DFT results

hydroxylated m-HfO$_2$($\bar{1}$11) with terminal and bridging OH coverages of 2.3 and 2.3 nm⁻², surface Hf atom (bonded to 7 O; 1.5 Å below the adsorbate-free surface's top heavy atom) beside intact adsorbed WCl6, coverage 0.76 per nm²
functional: r2SCAN ΔSCF on r2SCAN+rVV10 geometries
remark: its lab check passed, but had no case like this; at best metastable, as a reacted form is lower; a bond of the surface opens; less sure for a transition metal in a compound
Hf 4f7/2 binding energy shift relative to the substrate peak: -0.28 eV
Hf 4f7/2 CLS in the initial-state approximation, relative to the substrate peak: -0.48 eV
final-state contribution to the Hf 4f7/2 core-level shift relative to the substrate peak: 0.20 eV

TiN(001)/m-ZrO$_2$(010)/TiN(001) (+5.5 O/nm²), O atom (bonded to 2 Ti at 1.94 to 2.07 Å and 1 Zr at 2.01 Å; 2.7 Å from the defect's centre; 1.7 Å into the monoclinic ZrO2(010) from the electrode's outer plane) at F on O's site (2.0 Å into the monoclinic ZrO2(010) from the electrode's outer plane) in a stack
functional: LAK ΔSCF on r2SCAN geometries
remark: atoms' shifts narrowly missed their lab check; one small model of the interface
O 1s BE shift vs. the same atom without the defect: 0.12 eV

the reaction (CH3)2NNH2* → CH3N(CH2)NH2* + H* on Ru(0001) precovered with 1.3 PhEt per nm², 1.59 nm² cell, PhEt: ethylbenzene
functional: harmonic transition-state theory on RPBE//rev-vdW-DF2
remark: any barrier to entering the layer is left out; may be too fast, as any rise to the separated fragments isn't counted
log₁₀ of the reaction probability per gas-surface collision at 300 °C, without blocking by the layer: -15.1

unsupported (100) nanosheet comprising 6 cationic layers of orthorhombic Pca21-ZrO$_2$, polar axis c, 1×2 cell, bare, doped with 1 Al for Zr and 1 interstitial H per 51 Å² cell, dopants in the second cation layer
functional: r2SCAN+rVV10
remark: not checked against measurements; the doped film is only metastable
layer-resolved mean bond-vector change on doping, cation layer 1 from the dopant side: 0.33 angstrom
layer-resolved mean bond-vector change on doping, cation layer 2 from the dopant side: 0.30 angstrom
layer-resolved mean bond-vector change on doping, cation layer 3 from the dopant side: 0.06 angstrom
layer-resolved mean bond-vector change on doping, cation layer 4 from the dopant side: 0.03 angstrom
layer-resolved mean bond-vector change on doping, cation layer 5 from the dopant side: 0.02 angstrom
layer-resolved mean bond-vector change on doping, cation layer 6 from the dopant side: 0.01 angstrom

bixbyite In$_2$O$_3$, Be substituting for In (BeIn), charge 0, spin 1/2, on the In site with 6 O at a mean 2.19 Å, about C1 symmetry, nucleus: In with 6 O at 2.11 to 2.25 Å, 2.25 Å from the atom with the most spin
functional: PBEsol on HSE06 geometries
remark: a lower, rearranged state exists
¹¹⁵In nuclear quadrupole coupling constant: 132 MHz
Voronoi atomic spin population ρ: -0.004 electrons

TS1 of aqueous Si-Si oxidation by H$_2$O$_2$ in the Si cluster model Si(OH)$_3$-SiH$_2$F, 3 further explicit waters, etchant at 1 mol/L, multistep oxidation; at this point: Si-O forms and H transfer
functional: ωB97M-V/SMD//B3LYP-D4
Wiberg index of the scissile Si–Si bond to the leaving group: 0.87
IAO atomic charge at the Si centre: 1.48 e
IAO charge on the leaving Si: 0.82 e

GaAlAs$_2$ (P-4m2) doped with carbon to 6.8×10²⁰ cm⁻³ (6.25% of the aluminum sites), ordered alloy, periodic array of neutral dopants, at the undoped r2SCAN lattice, no spin-orbit coupling
functional: r2SCAN meta-GGA
remark: not checked against measurements
computed band gap E$_g$ of the undoped host: 1.448 eV

P42/nmc HfO$_2$ containing 3.12 cation% Ca, compensating O vacancies on 1.56% and further uncompensated O vacancies on 3.12% of the O sites, stress-free, one quasi-random Hf31CaO61 cell
functional: r2SCAN+rVV10
remark: not checked against measurements; the tetragonal cell is distorted, and is tetragonal only on average
⟨ε$_∞$⟩: 5.02